We ran N12 on Fe7Pd intermetallic in I4/mmm (cell parameters taken from Fe7Ni) and found that its magnetic moment is 2.09 μ_B/atom.